Computed values

Ni(111) (clean surface), ordered monolayer of the phosphonic acid C10H6F17O3P (R-PO(OH)2 → RPO3H* + ½ H2, R = 1H,1H,2H,2H-perfluorodecyl), molecular coverage 2.75 nm⁻², 1 per periodic cell
functional: r2SCAN+rVV10 on rev-vdW-DF2 geometries
remark: not checked against measurements; uncertain by about 0.2 μB
spin moment of the ferromagnetic slab after coating minus that before: 0.3 μB per molecule